According to PBEsol, Au₂SbAsS₄ (#1) (remark: doubtful: the cell and its end members may not have kept one structure) has an energy relative to the composition-weighted average of AuSbS₂ and AuAsS₂ in their P-1 forms of 4.531 meV per atom.